Computed values

wurtzite AlN in P63mc, Li on Al's site next to O on N's site, in its lowest form at each charge; HSE06 (remark: the spin is unsure; not checked against measurements); trap level Et − Ev (+/0) 0.54 eV; pressure dependence of the (+1/0) level above EV, d(ET − EV)/dP -6 meV/GPa; pressure coefficient of EC − ε(+1/0) 50 meV/GPa
the reaction Al(hfac)(CH3)* → Al(CH3)* + hfac* on Cu(111), hfac: hexafluoroacetylacetonate; rev-vdW-DF2 (remark: this method puts whole depositions too far uphill); reaction energy for separately adsorbed reactants and products 1.68 eV
InGaZnO4 (amorphous, low density, 5.24 g/cm³), O atom (bonded to 3 In and 1 Zn at 2.02 to 2.64 Å), pristine, quenched model 3; r²SCAN with semicore states (remark: such values missed their lab check; a learned potential made the glass); nuclear quadrupole coupling constant C_Q of ¹⁷O 2.67 MHz
gas-phase ligand exchange between NbCl5 and SiH(CH3)3 to form NbHCl4 and SiCl(CH3)3; PW6B95-D3(BJ)//ωB97X-D3(BJ) (remark: not checked against measurements); ΔrH(298 K) -8.3 kJ mol⁻¹